Simulation summary

Formula & Case & Functional & Remark & Activation energy of the reaction from the adsorbed state, from the local Arrhenius slope at 250 °C [eV] & log10 of the rate constant from the adsorbed state in s⁻¹ at 250 °C & log10 of the reactive sticking coefficient at 250 °C \\
\hline
non-crystalline HfO2 with 6.7 surface OH groups per square nanometer & reaction O-H* + SiMe2(C2H4CF3)(NMe2) → O-SiMe2(C2H4CF3)* + HNMe2 (SiMe2(C2H4CF3)(NMe2) = (dimethylamino)dimethyl(3,3,3-trifluoropropyl)silane), cell footprint 1.19 nm², gas pressure set to 10 Pa & transition-state theory on optB88-vdW//r2SCAN+rVV10 & r2SCAN+rVV10 missed its lab check on sticking probabilities; a higher saddle may lie on the way; an upper limit; one patch of a glass that a learned potential made & 0.91 & 3.4 & -4.3 \\